DFT results

Formula, System, Method, Remark, Result
a free-standing (111) film of 10 cation layers cut from polar orthorhombic (Pca21) Hf0.5Zr0.5O2, "polar axis c, Hf and Zr in alternate planes, bare", PBEsol on r²SCAN+rVV10 geometries, not checked against measurements; includes the effect of the field from its faces' net charge, slab energy in excess of the bulk crystal divided by the total area of both surfaces 1.498 J/m²; energy with respect to the bulk monoclinic (P21/c) phase 267.4 meV per cation
a free-standing (0001) film of 6 cation layers cut from wurtzite (P63mc) GaN, "2×2 cell, with 2 × (F⁻ added on the positive face and H⁺ added on the negative face) per 35 Å² cell", r²SCAN+rVV10, "not checked against measurements; unsure, as the film's gap is nearly or fully closed in r2SCAN+rVV10; includes the effect of the field from its faces' net charge", "slab energy in excess of the bulk crystal and free HF at 0 K, divided by the total area of both surfaces 1.122 J/m²; E − E(bulk P63mc wurtzite + free HF) at 0 K 205.0 meV per cation; E(products) − E(reactants) per pair of charges put on the faces when the bare slab takes up HF -5.228 eV"
"P-3m1 hexagonal La2O3 (0001) film, free-standing, 4 cation layers", "indexing cell 3.9 × 3.9 × 6.1 Å, surface cell 2×2, HCl coverage per face: 3 per 53 Å²", LDA on r²SCAN+rVV10 geometries, "not checked against measurements; the film left that phase as it relaxed, and what it became depends on the search; the phase may yet survive in DFT", "slab energy in excess of the bulk crystal and free HCl at 0 K, divided by the total area of both surfaces -1.253 J/m²; relative energy vs. bulk hexagonal P-3m1 phase and free HCl at 0 K -522.4 meV per cation; average adsorption energy E_ads per HCl molecule, referenced to the clean slab (negative if favourable) -2.467 eV"
T-phase (P42/nmc) HfO2 (001) film with 6 layers of metal ions and vacuum on both sides, "Miller indices referred to a 3.6 × 3.6 × 5.2 Å cell, 1 NH3 adsorbed per 25 Å² surface cell on each side", one-shot HSE06 on r²SCAN+rVV10 orbitals and geometries, "not checked against measurements; the film left that phase as it relaxed, and what it became depends on the search", "slab energy in excess of the bulk crystal and free NH3 at 0 K, divided by the total area of both surfaces 0.336 J/m²"
isolated slab with 2 metal-atom layers built from bulk antipolar Pbca ZrO2 in the (001) orientation, "Miller indices referred to a 10.1 × 5.3 × 5.1 Å cell, clean surface", PBEsol on r²SCAN+rVV10 geometries, "not checked against measurements; the film left that phase as it relaxed, and what it became depends on the search", slab energy in excess of the bulk crystal divided by the total area of both surfaces 1.128 J/m²; energy with respect to the bulk monoclinic (P21/c) phase 973.4 meV per cation